DFT results

Task: estimate the DFT (LDA) result for AlAuPtRu (space group Pmmm) (P = 9 GPa).
Answer: density of states within about 0.2 eV of the Fermi level 0.825 states/eV per atom and mean Fermi velocity 3.867 10⁵ m/s